DFT results

## ordered Li0.5Na0.5Al0.5Ga0.5S2 (space group I-4)
PBE0 results
elastic stiffness constant C44: 29.51 GPa
frequency of the highest optical mode at Γ in the computed cell: 446.1 cm⁻¹
energy relative to the composition-weighted average of LiNaAl2S4 and LiNaGa2S4 in their I-4 forms: 1.625 meV per atom
ν_H: 0.321
polycrystalline longitudinal elastic wave velocity v_l: 5.278 km s⁻¹
isotropic aggregate V_S: 2.710 km s⁻¹

## In4Pb (space group C2/m)
r2SCAN+SOC results
electronic density of states near the Fermi level (within about 0.4 eV): 0.444 states/eV per atom

## Ta2Nb (space group I4/mmm)
LAK results
mean atomic volume: 19.0 Å³/atom

## Sc4Nb3VSi4 (space group I-42m)
MACE-MPA-0 (machine-learned potential) results
ΔE_f: -0.64 eV atom⁻¹